1. three-coordinated Si dangling-bond site (all three neighbours O) near the interface of SiO2 on a Si(001) substrate, interface model 3, 3.6 Å into the amorphous SiO2 from interface 2, total charge 0, reaction: Si• + NH3 → Si-NH2 + H: r2SCAN meta-GGA (remark: one path at one site in one model; the bonds that change differ from those named; not checked against measurements) energy of the transition state relative to the neutral dangling bond alone and NH3 in the gas 0.06 eV